With hybrid DFT (HSE06), we obtain for chalcopyrite cadmium silicon arsenide [I-42d] (under uniaxial strain of +2% in the [001] direction) an a-axis lattice constant of 5.873 angstrom, a unit-cell parameter c of 11.17 angstrom, a density of 5.006 g/cc, a mean nearest-neighbour (NN) spacing of 2.439 angstrom, a d_min(As–first shell) of 2.369 angstrom and a longest As bond length in the first coordination shell of 2.650 angstrom. In experiments on unstrained CdSiAs2 (chalcopyrite, I-42d), a = 5.884, c = 10.882 Å (298 K) and the density is 5.117 g/cm³ (X-ray).